Calculated properties

RPBE on rescaled rev-vdW-DF2 geometries run on δ-Ni₂Si(100) slab in which one Si atom 3.1 Å below the Ni-terminated surface is replaced by F, b < a < c setting (remark: the same calculation in rev-vdW-DF2 missed its lab check on pure metals) finished: seg. energy (ref. like site at depth 3.5 Å, negative favors this site) = 0.14 eV
r2SCAN meta-GGA run on MoSi2 (I4/mmm), Ge on Mo's site at the stacking fault on (110), with a shift of 1/4[1-11] (remark: not checked against measurements) finished: segregation energy at the site closest to the fault plane (negative = bound) = -0.223 eV, ΔE_seg (most favorable site near the fault, negative = segregation favored) = -0.348 eV